orthorhombic InB₄Ge (No. 47)
functional: MACE-MPA-0 (machine-learned potential)
remark: without LO-TO splitting
highest optical phonon frequency at Γ: 542 cm^-1

cubic Zn₂RuTa (No. 225)
functional: PBE
remark: without LO-TO splitting
highest optical phonon frequency at Γ: 233 cm^-1

molybdenum disulfide, atomically thin sheet, cell parameters taken from MoSe₂
functional: LDA
remark: without LO-TO splitting
highest optical phonon frequency at Γ: 457 cm^-1

orthorhombic tungsten trioxide (No. 63)
functional: PBE
remark: without LO-TO splitting
highest optical phonon frequency at Γ: 967 cm^-1

tetragonal Cd₂PtLu (No. 123)
functional: PET-OMat-S (machine-learned potential)
remark: without LO-TO splitting
highest optical phonon frequency at Γ: 150 cm^-1

trigonal Hg₃SeTe₂ (No. 156)
functional: PET-OMAD-S (machine-learned potential)
remark: without LO-TO splitting
highest optical phonon frequency at Γ: 158 cm^-1

LiAuS (P63/mmc)
functional: PBEsol
remark: without LO-TO splitting
highest optical phonon frequency at Γ: 235 cm^-1

hexagonal lanthanum scandate (No. 194)
functional: PBEsol
remark: without LO-TO splitting
highest optical phonon frequency at Γ: 686 cm^-1

Al4Se3S (P3m1)
functional: PBE+D3(BJ)
remark: without LO-TO splitting
highest optical phonon frequency at Γ: 471 cm^-1

monoclinic AlGa₃In₂N₆ (No. 8)
functional: GFN1-xTB (tight binding)
remark: without LO-TO splitting
highest optical phonon frequency at Γ: 506 cm^-1

rhombohedral MoWTaN₃ (No. 146), biaxial ε∥ = -1.5%, (0001) plane
functional: PET-MAD-S 1.6 (machine-learned potential)
remark: without LO-TO splitting
highest optical phonon frequency at Γ: 516 cm^-1

fluorite-type Sn₂Pt (No. 225), (001) biaxial strain, ε∥ = -2.4%, ε⊥ = 0
functional: PBE
remark: without LO-TO splitting
highest optical phonon frequency at Γ: 152 cm^-1